Simulation summary

process AgH(g) + e⁻ → Ag(g) + H⁺(g) + 2e⁻ by CCSD(T)//ωB97X-D3(BJ) (remark: not checked against measurements) -> thermochemical threshold at 0 K 15.89 eV
α-cristobalite SiO2(101) with 4.9 Q3 silanols (single Si-OH) per nm², reaction O-AlMe(OiPr)* + H2O → O-Al(OH)(OiPr)* + CH4 (co-reactant's ligand exchange; following O-H* + AlMe2(OiPr) → O-AlMe(OiPr)* + CH4; the grafted Al is bonded to one O and one OH of the surface), 1.63 nm² slab cell by r2SCAN+rVV10 -> d(H–C) at the TS (bond formed) 1.51 Å, d(Al–O) at the TS (bond formed) 1.89 Å, R(O-H) in the transition-state geometry, bond broken 1.14 Å, R(Al-C) in the transition-state geometry, bond broken 2.13 Å, lower bound on the imaginary mode frequency at the first-order saddle point 1018 cm⁻¹
4H-SiC(0001), with one OH on each top Si atom, ordered monolayer of the silanetriol C12H28O3Si (O-H* + R-Si(OH)3 → O-Si(OH)2R* + H2O, R = dodecyl), molecular coverage 4.88 nm⁻², 2 per periodic cell by BEEF-vdW on rev-vdW-DF2 geometries (remark: not checked against measurements; on the hexagonally stacked one of this polytype's two terraces; the silanes aren't cross-linked) -> grafting energy per molecule from the vapour onto the ungrafted surface (favourable when negative) -0.02 eV
ethyl mercaptan (C2H5SH) on a bare (110)-oriented GaAs substrate, molecularly adsorbed at 0.74 per nm² by RPBE-D3//r2SCAN+rVV10 (remark: the same calculation in r2SCAN+rVV10 missed its lab check) -> E_ad (negative values indicate attraction to the surface) -0.88 eV
monoclinic HfO2, space group P21/c, with La on 6.25% and Ta on 6.25% of cation sites, 0% biaxial strain relative to the polar phase's (001) plane, lowest-energy orientation for this phase, one Hf28La2Ta2O64 SQS cell by DFT-r2SCAN (remark: not checked against measurements) -> min(a_pc, b_pc, c_pc) 5.070 Å, middle pseudocubic lattice parameter 5.274 Å, max(a_pc, b_pc, c_pc) 5.304 Å
interstitial oxygen in low-density amorphous InGaZnO4 (5.24 g/cm³), at a site where it rests at charge 0 as a peroxide ion, with O bonded to Ga at 1.91 Å, Ga at 1.95 Å, and O bonded to In at 2.17 Å, Fermi level at the conduction band minimum, against ½O2 by DFT-HSE06 (remark: a learned potential made the glass; not checked against measurements, and a related check on crystals missed; a single hole may be bound too weakly; one site in one model; a lower form of another sort isn't counted) -> E_f (q = -1) 0.55 eV
reaction Ru(cyclo[C(C(CH3)2)CHCHC(CH3)CHCH])* → Ru* + cyclo[C(C(CH3)2)CHCHC(CH3)CHCH]* on Ru(0001) by rev-vdW-DF2 (remark: this method missed its lab check; the barrier may be too low, as DFT didn't follow the whole path) -> transition-state energy relative to the adsorbed reactant 0.39 eV
orthorhombic Ta3N5, Cl_i center, μ_i = μ_i(pure element) for every species by r2SCAN with HSE06 band edges (remark: a lower state may be missing; not checked against measurements) -> energy of defect formation with the Fermi level at the gap centre 1.81 eV, stable charge state q at midgap E_F -1 e